{"formula": "amorphous In-Ga-Zn oxide (In:Ga:Zn = 4:2:3)", "case": "O atom (bonded to 1 In and 2 Ga; 2.92 Å from the defect) at interstitial H (charge +1; as a hydroxyl; nearest metals Zn at 2.5 Å, In at 2.6 Å, Ga at 2.6 Å, In at 3.3 Å and Ga at 3.4 Å)", "xc": "r²SCAN", "remark": "such values missed their lab check; a learned potential made the glass; includes a lasting rearrangement of the glass", "NQCC C_Q for ¹⁷O [MHz]": 4.96, "quadrupolar asymmetry": 0.22}
{"formula": "Mn substituting for Al at the (211) twin boundary in θ-CuAl2", "case": "1.36 solute atoms per nm²", "xc": "RPBE", "remark": "not checked against measurements; may include another fault beside the boundary", "energy of segregation from the same kind of site in bulk CuAl2 to the most stable site (negative if bound) [eV]": -0.43}
{"formula": "aqueous reaction of HF with SiF3–NH2 (a molecular model of silicon nitride) to cleave the Si–N linkage", "case": "3 further explicit waters, etchant at 1 mol/L, associative path", "xc": "ωB97M-V/C-PCM//B3LYP-D4", "remark": "this method missed its lab check; the change with temperature is unreliable; ωB97M-V's Si-N barriers are far below those from measured etch rates", "log10 k (Eyring, per bond, k in s⁻¹, 80 °C, 1 M etchant)": 1.6}
{"formula": "4-layer stack of BN in Ab Bc Ca Ac stacking", "case": "sites lettered from the bottom, anions in capitals", "xc": "r2SCAN+rVV10", "fixed lattice constant (a = a_monolayer) [Å]": 2.498}
{"formula": "fragmentation of an isolated PH2(NH2) molecule into PH2⁻ and NH2 upon electron attachment", "xc": "CCSD(T)//ωB97X-D3(BJ)", "remark": "not checked against measurements", "thermodynamic energy threshold E_thr at 0 K [eV]": 1.95}
{"formula": "the gas-phase reaction CH2I2 → CH2I + I", "xc": "PBE0-D3(BJ)", "ΔH_diss(298 K) of the bond [kJ mol⁻¹]": 206.2, "entropy of reaction at 298 K and 1 bar [J/(mol K)]": 137}
{"formula": "W_3 on clean AlN(10-10)", "case": "lowest heaped or upright form", "xc": "r2SCAN+rVV10", "minimum W–W distance within the cluster [Å]": 2.27, "d_min to surface N [Å]": 2.20, "Bader charge transfer from the cluster to the support (positive when the cluster loses electrons) [e]": -0.17, "Σm_Hirshfeld over the cluster atoms (spin only) [μB]": 0.0, "cluster–substrate binding energy excluding the relaxation of the detached cluster (positive = bound) [eV]": 6.26}
{"formula": "benzaldehyde adsorbed on hydroxylated α-Al2O3(0001), with 15.3 bridging OH per nm²", "case": "coverage 0.73 per nm², intact", "xc": "r2SCAN+rVV10", "substrate deformation energy E_def,sub [eV]": 0.08, "molecular deformation energy on adsorption [eV]": 0.01, "ΔE_int of the deformed adsorbate and slab [eV]": -0.95, "non-local van der Waals contribution to the adsorption energy [eV]": -0.43}
{"formula": "amorphous InGaZnO4 (a-InGaZnO4)", "case": "Ga atom (bonded to 4 O at 1.82 to 1.84 Å), defect-free, quenched sample 7", "xc": "HSE06 on r2SCAN geometries", "remark": "such values missed their lab check; a learned potential made the glass", "quadrupole interaction constant C_Q of the ⁷¹Ga nucleus [MHz]": -5.1}
{"formula": "single Mo adatom on Au-substituted Ru(0001) (Au in 1/4 of the top layer)", "xc": "transition-state theory on r2SCAN+rVV10", "remark": "not checked against measurements; the slab's magnetism may be an artefact; the added element's arrangement is assumed; the prefactor is assumed, and may be tenfold off", "adatom-surface atom exchange rate per path at 25 °C [s⁻¹]": 2.1e-24, "adatom-surface atom exchange rate per path at 100 °C [s⁻¹]": 4.4e-17, "adatom-surface atom exchange rate per path at 250 °C [s⁻¹]": 9.5e-09, "adatom-surface atom exchange rate per path at 400 °C [s⁻¹]": 0.00040}
{"formula": "interface of fcc Cu(111) with overlying FeB-type TiSi(010)", "case": "listed from the bottom up, matched at 12:2 surface cells, strained by up to 0.7%, close-packed rows parallel", "xc": "RPBE", "remark": "the same calculation in r2SCAN missed its lab check; an idealized interface", "work of adhesion between the lower Cu and the upper TiSi [J/m²]": 2.01}
{"formula": "EtOH adsorbed on hydroxylated rutile SnO2(110), with 4.7 terminal OH and 4.7 bridging OH per nm²", "case": "coverage 0.78 per nm², intact", "xc": "r2SCAN+rVV10", "shortest hydrogen bond donated by surface O-H groups, H···O distance [Å]": 1.64, "largest change in oxygen-hydrogen bond length on adsorption [Å]": 0.021}